Crystal	Symmetry	Case	Method	Remark	Surface energy per unit area [J/m²]
AgSi2P3	Cmc21	(110) facet	r²SCAN+rVV10	-	0.7
Ag2Be9S10	P-4m2	(101) facet	r2SCAN meta-GGA	-	0.7
Co2NiPt	P42/mmc	(111) facet	r2SCAN meta-GGA	-	2.3
NaGaMo3O8	P63mc	(0001) facet	r²SCAN+U	may be polar	0.8
Nd4TaN5	C2/m	(31-2) surface	r2SCAN meta-GGA	-	0.8
Cu2SCl	R3m	(0001) facet	r2SCAN meta-GGA	-	0.1
Mo2GeSi	P-6m2	(20-21) surface	r2SCAN meta-GGA	-	1.9
Hg3Te2I2	I213	(310) facet	r²SCAN+rVV10	perhaps lowered by a distortion	0.3
Hf3Sb2O9	C2	(111) facet	r2SCAN meta-GGA	-	0.6
half-Heusler titanium cobalt antimonide	-	(210) facet, spin-unpolarized	r2SCAN meta-GGA	-	2.1
TaNbN3	R-3	(0001) facet	r2SCAN meta-GGA	-	2.1
ZnGa2ON2	P3m1	(11-21) surface	r2SCAN meta-GGA	may be polar	2.0
PdO2 (palladium dioxide)	Pnnm	(110) facet	r²SCAN+rVV10	may be polar	1.5
WTeI	F-43m	(110) facet	r²SCAN+rVV10	-	0.5
Cs2SiTe3	C2/m	(110) facet	r²SCAN+rVV10	-	0.2
Cu2GaAlO4	C2/m	(111) facet	r2SCAN meta-GGA	-	0.9
Dy3Ga2Sn3	P-62m	(11-21) facet	r2SCAN meta-GGA	-	1.0
MoReO6	Fm-3m	(211) facet	r²SCAN+U	-	0.6
RaPo	P63/mmc	(10-10) facet	r2SCAN meta-GGA	-	0.4
YAg2Zn2(AsO4)3	I41/acd	(001) surface	r2SCAN meta-GGA	-	1.0
GeAs4	R-3m	(01-12) facet	r²SCAN+rVV10	perhaps lowered by a distortion	0.4
NaMg4Ag3Sb4	P-43m	(210) facet	r²SCAN+rVV10	-	0.7
Mg2GaAlO5	Ima2	(101) facet	r2SCAN meta-GGA	perhaps lowered by a distortion	1.6
AgWO3	Pm-3m	(210) facet	r2SCAN meta-GGA	-	1.0